- Sc3CuO [P4/mbm]: MACE-MPA-0 (machine-learned potential) bulk modulus B_0 99 GPa
- K3AuS2 [R32]: DFT (r2SCAN) directional harmonic mean hole mass ⟨1/m_h*⟩⁻¹ 2.371 mₑ